Pd3Ga4 (R-3m) by r2SCAN meta-GGA -> magnetic moment 0.00 μ_B/atom
lithium hexafluoroplumbate (Li2PbF6) (P-31m), (10-10) surface by DD-RSH-CAM, with the vacuum from r2SCAN+rVV10 -> ionisation energy (DD-RSH-CAM) 12.93 eV, electron affinity (EA) from the DD-RSH-CAM hybrid functional 4.19 eV
Rb3LaF6 (P21/c) by r2SCAN meta-GGA -> enthalpy of formation -3.51 eV/atom
AgAl5S8 (C2) by HSE06 hybrid DFT -> theoretical bandgap energy 2.94 eV